Task: estimate the r2SCAN+rVV10 result for the band of the bend of OH bonded to Si (mixed with the Si-O stretch of OH bonded to Si; motion of the slab's own bonds; the higher in wavenumber of 2 such; 2 modes per cell) at the reacting site before the step O-SiMe3* + MoO2Cl2 → O-MoO2Cl* + SiMe3Cl (earlier: SiMe3(NMe2) binds at O-H and loses NMe2 as HNMe2) on hydroxylated (101) face of α-cristobalite SiO2 with 4.9 OH nm⁻² present as single silanols (A_cell = 1.6 nm²) (remark: such values missed their lab check in r2SCAN+rVV10).
Answer: lowest harmonic normal-mode frequency within the band 964 cm-1 and harmonic vibrational frequency of the band's highest mode 984 cm-1